Calculated properties

bare amorphous InGaZnO4, Si atom (bonded to 2 N and 2 C) of intact adsorbed SiMe2(NMe2)2, coverage 0.86 per nm² by PBEsol ΔSCF on r²SCAN+rVV10 geometries (remark: its lab check passed, but had no case like this; one small patch, and a learned potential made the glass) -> Si 2p3/2 binding energy (referenced to the vacuum level of the adsorbate-free surface, calibrated to one measured line) 107.76 eV
amorphous mixed oxide of indium, gallium and zinc in the atomic proportions 1:3:2, O atom (bonded to 1 In and 2 Ga; 3.25 Å from the defect) at an O vacancy (charge +2; the missing O was bonded to 2 In and 1 Ga; nearest metals Ga at 2.0 Å, Ga at 2.4 Å, In at 2.4 Å, In at 3.0 Å and Ga at 3.0 Å) by r2SCAN (remark: such values missed their lab check; a learned potential made the glass; includes a lasting rearrangement of the glass) -> ¹⁷O quadrupole coupling C_Q (eQV_zz/h) 5.82 MHz, EFG asymmetry parameter η 0.10
Cu(111) (clean surface), tricarbonyl(2,3-dimethylbutadiene)ruthenium adsorbed on a full inhibitor layer of ethanol (bound by EtOH → C2H5O* + ½ H2; 4.7 per nm²), less one molecule per cell,, 1.48 nm² cell by rev-vdW-DF2//r²SCAN+rVV10 (remark: not checked against measurements) -> adsorption energy for molecular (undissociated) adsorption, negative if favorable -0.54 eV
Ce-doped polar orthorhombic (Pca2_1) ZrO2 with Ce on 6.25% of cation sites, the dopants filling adjacent cation planes normal to the polar phase's c axis in turn, stress-free, Zr30Ce2O64 cell, uniform polarization reversal with the polar and spacer layers swapping roles by PBEsol (remark: not checked against measurements) -> activation barrier for ferroelectric switching 28.3 meV per formula unit, ΔE between final and initial polarization states, E_final − E_initial, with dopants kept on their original sites -0.7 meV per formula unit, spontaneous polarization Ps (half the switched charge along c) 51.3 μC/cm2
H interstitial in 1:1:4 (In:Ga:Zn) amorphous In-Ga-Zn oxide, charge +1, as a hydroxyl whose O is bonded to Zn at 1.97 Å, Zn at 2.07 Å, Zn at 2.09 Å, with the next O 1.91 Å from H by r2SCAN (remark: a learned potential made the glass; this method's wavenumbers just missed their lab check) -> harmonic O-H stretching frequency 3590 cm-1, O–H bond distance 0.970 angstrom, net Bader charge of H 0.58 e
Al in place of one Ru atom in the top plane of the stepped Ru(10-15) surface by r²SCAN+rVV10 on rescaled rev-vdW-DF2 geometries (remark: the same calculation in rev-vdW-DF2 missed its lab check on pure metals) -> ΔE_sub (Al from Al(s), Ru to Ru(s)) -2.10 eV, segregation energy ΔE_seg referenced to a like site 3.9 Å beneath the surface (negative values favour this site) -1.28 eV
glassy In2O3, O atom (bonded to 3 In at 2.03 to 2.09 Å), defect-free, quenched sample 3 by LAK on r²SCAN geometries (remark: such values missed their lab check; a learned potential made the glass) -> ¹⁷O quadrupole coupling C_Q (eQV_zz/h) 5.38 MHz
interstitial O in non-crystalline In-Ga oxide of metal ratio In:Ga = 2:1, at a site where it rests at charge 0 as a peroxide ion, with O bonded to In at 2.10 Å, In at 2.12 Å, and O bonded to In at 2.27 Å, In at 2.33 Å by r2SCAN (remark: a learned potential made the glass; not checked against measurements, and a related check on crystals missed; one site in one model) -> ε(0/-2) − Ev 0.87 eV
H3O⁺-mediated Si–C bond hydrolysis in SiF3–CH3 (low-k SiCOH cluster model) in aqueous solution, 4 further explicit waters, etchant at 1 mol/L, associative path by ωB97M-V/SMD//B3LYP-D4 (remark: this method missed its lab check; the change with temperature is unreliable; probably too high, as the hydronium must stay beside the bond) -> Gibbs free energy barrier at 80 °C (largest rise from the reactants or any preceding minimum) 181.8 kJ/mol, log₁₀(k_TST/s⁻¹) per bond (80 °C, [etchant] = 1 M) -14.0, Gibbs free energy barrier at 160 °C (largest rise from the reactants or any preceding minimum) 198.1 kJ/mol, log₁₀(k_TST/s⁻¹) per bond (160 °C, [etchant] = 1 M) -10.9
reaction Ir(acac)3* + H* → Ir(acac)2* + Hacac* on Ir(111), Hacac: acetylacetone (enol), acac: acetylacetonate by harmonic transition-state theory on rev-vdW-DF2 (remark: this method missed its lab check on barriers; the barrier may be far too high, as the path may not begin at the reactant's lowest pose; only an estimate, as no saddle converged) -> log10 of the forward rate constant in s⁻¹ at 200 °C, per site at unit coverages -0.5, log10 of the forward rate constant in s⁻¹ at 300 °C, per site at unit coverages 2.1, log10 of the forward rate constant in s⁻¹ at 400 °C, per site at unit coverages 3.9, log10 kb (s⁻¹ per site, unit coverages) at 300 °C -5.0
monoclinic (P21/c) HfO2 with Dy on 12.5% of the cation sites and compensating vacancies on 3.12% of the O sites, stress-free, one quasi-random Hf28Dy4O62 cell by r²SCAN+rVV10 -> monoclinic β angle 98.9 deg, cell volume divided by the number of cation sites 35.01 Å^3
alpha-quartz SiO2 in P3221, Cu on Si's site, charge -1, spin 1, about C2 symmetry by HSE06 -> spin population summed over all Cu atoms 1.15 electrons, spin population summed over all O atoms 0.82 electrons, spin population summed over all Si atoms 0.03 electrons
wurtzite-structure AlN containing 8.33 at.% zinc and 8.33 at.% hafnium relative to total cations, (0001) film at -1% biaxial strain, one quasi-random Al40Zn4Hf4N48 cell by r²SCAN+rVV10 -> average Born effective charge of Al perpendicular to the c axis 2.58 e, mean Born effective charge of aluminum parallel to the c axis 2.72 e, average Born effective charge of Zn perpendicular to the c axis 1.77 e, mean Born effective charge of zinc parallel to the c axis 1.97 e, average Born effective charge of Hf perpendicular to the c axis 3.53 e, mean Born effective charge of hafnium parallel to the c axis 4.14 e
atomic S adsorbed on clean Rh(111), coverage 1.01 per nm² by rev-vdW-DF2 (remark: the same calculation in r2SCAN+rVV10 missed its lab check) -> E_slab+ads − E_slab − E_ads,free -5.61 eV
NiAs-type PtBi by PBEsol (remark: not checked against measurements) -> ρλ along the a axis at constant λ 8.82 ×10⁻¹⁶ Ω m², ρ₀λ product along c (constant mean free path approximation) 12.3 ×10⁻¹⁶ Ω m², directionally averaged resistivity–mean free path product, constant-λ approximation 9.75 ×10⁻¹⁶ Ω m²
Pt(111) (clean surface), reaction [C5H6O2]H* + HfCl4 → [C5H6O2]HfCl3* + HCl at a full inhibitor layer of acetylacetone (enol) (bound by Hacac → C5H7O2* + ½ H2; 2.4 per nm²), 1.67 nm² cell by r²SCAN+rVV10 -> length of the reacting H–Cl bond in the transition-state structure 1.43 angstrom, length of the reacting Hf–O bond in the transition-state structure 2.21 angstrom, length of the reacting O–H bond in the transition-state structure 1.44 angstrom, length of the reacting Hf–Cl bond in the transition-state structure 2.66 angstrom
aluminum–scandium co-doped tetragonal HfO2 (P42/nmc), on 6.25% and 6.25% of cation sites respectively, with 3.12% of O sites vacant as compensation, stress-free, one quasi-random Hf28Al2Sc2O62 cell by r²SCAN+rVV10 (remark: this method missed its lab check; the tetragonal cell is distorted, and is tetragonal only on average) -> energy above the polar orthorhombic phase (Pca2_1) -21.9 meV per formula unit
CO2 adsorbed on bare Mo(110), coverage 0.89 per nm², intact by r²SCAN+rVV10 (remark: at best metastable, as a reacted form is lower in r2SCAN+rVV10) -> Bader charge on the adsorbate (net, positive for electron loss) -1.53 e, change in work function on adsorption (ΔΦ) 0.20 eV
amorphous Al2O3 with 7.2 OH per nm², reaction Mo(CO)6 → Mo(CO)5* + CO at a full inhibitor layer of 1,2,4-triazole (bound by triazole + OH* → C2H2N3* + H2O; 2.7 per nm²), less one molecule per cell,, 1.11 nm² cell by ωB97M-V//r²SCAN+rVV10 (remark: not checked against measurements; one patch of a glass that a learned potential made; the slab has a lower form) -> saddle-point energy relative to the isolated reactants 0.65 eV, ΔE‡ (from the adsorbed state) 1.33 eV, final-state energy with products adsorbed, relative to reactants at infinite separation -0.07 eV, reaction energy including product desorption, relative to the separated reactants 0.23 eV
OH* + * → H* + O* on Si-terminated Mo5Si3(110), with * a surface site by r²SCAN+rVV10//rev-vdW-DF2 (remark: not checked against measurements) -> reaction energy with each species adsorbed separately -0.75 eV
two-atom system of uncharged Zr and Te in free space, lowest electronic state found, relative to the separate atoms by scalar-relativistic ωB97M-V (remark: not checked against measurements) -> interaction potential at an internuclear distance of 1.4 Å 54.07 eV, interaction potential at an internuclear distance of 1.5 Å 36.72 eV, interaction potential at an internuclear distance of 1.6 Å 24.46 eV, interaction potential at an internuclear distance of 1.8 Å 8.611 eV, interaction potential at an internuclear distance of 2 Å 0.935 eV, interaction potential at an internuclear distance of 2.2 Å -2.388 eV
the gas-phase ligand exchange ZrCl4 + Al(CH3)3 → Zr(CH3)Cl3 + Al(CH3)2Cl by PW6B95-D3(BJ)//ωB97X-D3(BJ) (remark: not checked against measurements) -> ΔHr(T = 298 K) 13.9 kJ/mol
a 5-layer stack of WS2 in AbA BcB CbC BaB AbA stacking, sites lettered from the bottom, anions in capitals by rev-vdW-DF2 with spin-orbit coupling (remark: not checked against measurements) -> conduction band minimum at 0.53 of the way along Γ–K relative to the top vacuum level -4.414 eV, layer-resolved CBM weight (layer 1, numbered bottom to top) 38 %, layer-resolved CBM weight (layer 2, numbered bottom to top) 43 %, layer-resolved CBM weight (layer 3, numbered bottom to top) 14 %, layer-resolved CBM weight (layer 4, numbered bottom to top) 3 %, layer-resolved CBM weight (layer 5, numbered bottom to top) 1 %
platinum silicide Pt2Si in I4/mmm, #139, (301) slab, outer planes as cut: Pt/Pt/Si/Pt at depths of 0.0/0.6/1.0/1.3 Å, axes: 4.0 × 4.0 × 6.0 Å by RPBE//rev-vdW-DF2 (remark: not checked against measurements) -> surface energy (at mid-range chemical potentials) 1.61 J/m2
RuAl in Pm-3m, Ru vacancy by RPBE (remark: the same calculation in r2SCAN missed its lab check on diffusion in compounds; uses lower magnetic states in which it wasn't relaxed) -> migration energy barrier 1.97 eV, Q (formation plus migration), stoichiometric crystal at 300 °C 3.37 eV
Cu2O(100) with 5.6 bridging OH/nm² (model of native copper oxide), reaction CoCp2 → Co(C5H5)* + C5H5* (CoCp2 = bis(cyclopentadienyl)cobalt), 1.43 nm² cell, gas at 10 Pa by transition-state theory on rev-vdW-DF2//r²SCAN+rVV10 (remark: this method missed its lab check on sticking probabilities; a higher saddle may lie on the way; a lower path may exist; a spin crossing wasn't calculated; its electronic state is in doubt; the product can fall back, so it assumes a further step that takes 1 s; with estimated vibrations) -> lg(r_net / s⁻¹) per site, competing pathways excluded, T = 150 °C -27.1, lg(r_net / s⁻¹) per site, competing pathways excluded, T = 250 °C -24.6, lg(r_net / s⁻¹) per site, competing pathways excluded, T = 350 °C -22.9, lg(r_net / s⁻¹) per site, competing pathways excluded, T = 450 °C -21.7
HfO2 with an amorphous structure, reaction Hf-O + H2 → Hf-H + H-O of one molecule with one Hf-O bond, at one 2 Å bond picked as typical, with the attacked Hf bonded to 5 O, and the leaving O to 4 Hf at angles of 102°, 108° and 123° to the bond by PBE0-D3(BJ) on r²SCAN+rVV10 geometries (remark: a learned potential made the glass; the attacked bond doesn't fully break; a higher saddle may lie on the way) -> computed band gap Eg at Γ for the transition structure 5.83 eV
amorphous Ga-Zn oxide (Ga:Zn = 1:1), O atom (neighbours Ga at 1.90 Å (which has 3 O), Zn at 1.99 Å (4 O), Zn at 2.04 Å (4 O), Zn at 2.13 Å (4 O); 3.44 Å from the defect) at an O vacancy (charge +1; the missing O was bonded to 1 Ga and 3 Zn; nearest metals Ga at 1.9 Å, Zn at 2.5 Å, Zn at 2.6 Å, Zn at 2.7 Å and Ga at 3.6 Å) by LAK on r²SCAN geometries (remark: not checked against measurements; a learned potential made the glass; this form is never the stable one in HSE06) -> isotropic ¹⁷O hyperfine constant a_iso -78.0 MHz, smallest-magnitude principal value of the ¹⁷O hyperfine tensor -66.0 MHz, intermediate-magnitude principal value of the ¹⁷O hyperfine tensor -66.0 MHz, ¹⁷O hyperfine coupling Azz (largest-magnitude principal value) -103 MHz
HfO2 (polar orthorhombic, No. 29) doped with Sc and W on 6.25% and 3.12% of the cation sites respectively, stress-free, one quasi-random Hf29Sc2WO64 cell by PBEsol (remark: not checked against measurements) -> computed band gap (counting any defect levels) 2.53 eV
indium gallium oxide (amorphous, 3 In per 1 Ga), O atom (bonded to 2 In and 1 Ga; 2.80 Å from the defect) at interstitial H (charge -1; as H on metal; nearest metals In at 1.8 Å, In at 2.0 Å, Ga at 2.8 Å, In at 3.0 Å and Ga at 3.7 Å) by r2SCAN (remark: such values missed their lab check; a learned potential made the glass; usually not the lowest form at this charge) -> ¹⁷O quadrupole coupling C_Q (eQV_zz/h) 4.64 MHz, EFG asymmetry parameter η 0.68
gas-phase dissociation TaMe5 → TaMe4 + CH3 by PBE0-D3(BJ)//ωB97X-D3(BJ) (remark: not checked against measurements; a structure keeps a stray imaginary mode) -> ΔE_diss(0 K) 2.32 eV
CHCCHCHC(ads) on Ni(111) by rev-vdW-DF2 (remark: this method missed its lab check) -> formation energy with CH4(g) and H2(g) as reference states 5.39 eV